First-principles data

CaCuN [P4_2/mmc] was studied in r2SCAN, where its vibrational Helmholtz free energy at 50 K equals 50 meV/atom, its vibrational Helmholtz free energy at 100 K equals 48 meV/atom, its vibrational Helmholtz free energy at 200 K equals 35 meV/atom, its vibrational Helmholtz free energy at 298 K equals 14 meV/atom, its vibrational Helmholtz free energy at 600 K equals -93 meV/atom and its vibrational Helmholtz free energy at 1000 K equals -291 meV/atom. MoS8V3 [Cm] (at 300 K) was studied in r2SCAN+rVV10, where its median group speed of heat-carrying modes in the direction of poorest heat conduction equals 1.8 km s⁻¹ and its median τph (heat carriers, lowest-κ direction) equals 55 ps. Ba6S8Zr [Fm-3m] was studied in HSE06, where its high-frequency dielectric constant equals 4.29, its optical index n equals 2.07, its Δn equals 0.000, its sub-bandgap reflectance equals 0.122 and its optical polarizability equals 61.2 Å³ per formula unit. P-type conduction in Rb2S3 [Cmc2_1] was studied in r2SCAN + spin-orbit coupling, where its thermoelectric power (TEP) at 900 K with doping of 1e+18 per cubic centimetre equals 770 uV/K, its thermoelectric power (TEP) at 900 K with doping of 1e+19 per cubic centimetre equals 581 uV/K, its thermoelectric power (TEP) at 900 K with doping of 1e+20 per cubic centimetre equals 382 uV/K and its thermoelectric power (TEP) at 900 K with doping of 1e+21 per cubic centimetre equals 181 uV/K. Within r2SCAN+rVV10, CuZrF6·4H2O [P21/c] is found to have a u_rms(F) along a at 298 K of 0.184 Å, an rms displacement of F along the b axis at 298 K of 0.157 Å and a root-mean-square displacement of fluorine along the c axis at 298 K of 0.153 Å. Within HSE06, BaCr3La3O12Ti [Pmmm] is found to have a high-frequency dielectric constant of 5.19, an optical index n of 2.28, a Δn of 0.020, a sub-bandgap reflectance of 0.152 and an optical polarizability of 33.2 Å³ per formula unit. Within r2SCAN, SmRhSn [P-62m] is found to have an αV/3 at 300 K of 11.3 ppm/°C, a full-QHA average linear expansion coefficient α at 300 K of 12.6 ppm/°C, an electronic thermal expansion coefficient αel of 0.1 ppm/°C, a mode-averaged Grüneisen parameter ⟨γ⟩ at T = 300 K of 1.97, a thermal pressure slope αV·KT at 300 K of 3.7 MPa/K and a volumetric expansion from zero-point vibrations relative to the static lattice of 0.29 % of volume. Within HSE06 + spin-orbit coupling, holes in Cd2P3I [C2/c] is found to have a thermoelectric power (TEP) at 900 K with doping of 1e+18 per cubic centimetre of 703 uV/K, a thermoelectric power (TEP) at 900 K with doping of 1e+19 per cubic centimetre of 506 uV/K, a thermoelectric power (TEP) at 900 K with doping of 1e+20 per cubic centimetre of 312 uV/K and a thermoelectric power (TEP) at 900 K with doping of 1e+21 per cubic centimetre of 138 uV/K.